Simulation summary

When the (11-23) surface of Hf<sub>2</sub>TaW<sub>3</sub> [P6<sub>3</sub>/mmc, #194] is calculated with DFT-r2SCAN, the γ<sub>surf</sub> is 2.99 J m-2.
We ran DFT-r2SCAN on the (112) surface of V<sub>4</sub>Mo<sub>3</sub>Tc [Pmmm, #47] and found that its γ<sub>surf</sub> is 2.99 J m-2.
We ran DFT-r2SCAN on Re<sub>7</sub>CN<sub>2</sub> [P-3m1, #164] and found that its E<sub>surf</sub> for the lowest-energy termination of the most easily formed face in the N-rich limit is 1.35 J m-2 and its WF of the most easily formed facet in its most stable termination at the nitrogen-rich chemical potential limit is 6.81 eV.
We ran DFT-r2SCAN on ilmenite-type ZnGeO<sub>3</sub> and found that its density is 6.26 g/cm^3, its energy relative to competing phases is 16 meV/atom and its E<sub>coh</sub> is 4.53 eV/atom.